Mo((CH3)3CN)2(N(CH3)2)2* → Mo((CH3)3CN)(N(CH3)2)2* + (CH3)3CN* on Mo(321) with 5.4 CO/nm² preadsorbed (surface cell area 1.67 nm²) was studied in RPBE//rev-vdW-DF2 (remark: the barrier may be far too high, as the path may not begin at the reactant's lowest pose; the layer rearranges into a higher form than its reference, and a lower one may exist; the clean surface's value is doubtful), where its E_TS(covered) − E_TS(clean), both relative to the gas phase equals 2.57 eV. NH3* dissociation to NH2* and H* on Ru(0001) with 1.9 preadsorbed methylcyclopentadienyl groups per nm² (surface cell area 1.59 nm²) was studied in rev-vdW-DF2 (remark: this method missed its lab check on clean surfaces' barriers; the clean surface's cell may differ in width), where its E_TS(covered) − E_TS(clean), both relative to the gas phase equals 0.18 eV. the reaction Ir(C2H4)2(acac)* → Ir(C2H4)(acac)* + C2H4* on Ir(111) precovered with 7.4 Si per nm² (1.61 nm² cell, acac: acetylacetonate) was studied in rev-vdW-DF2 (remark: this method missed its lab check on clean surfaces' barriers; the surface itself rearranges; the clean surface's value is doubtful; it binds differently on the clean surface), where its E_TS(covered) − E_TS(clean), both relative to the gas phase equals -0.01 eV. the dissociation of adsorbed N2H4 into 2 adsorbed NH2 on Rh(111) at a Cp precoverage of 1.3 nm⁻² (surface cell area 1.57 nm²) was studied in optB88-vdW//rev-vdW-DF2 (remark: the same calculation in rev-vdW-DF2 missed its lab check on clean surfaces' barriers; the clean surface's cell may differ in width), where its E_TS(covered) − E_TS(clean), both relative to the gas phase equals 0.21 eV.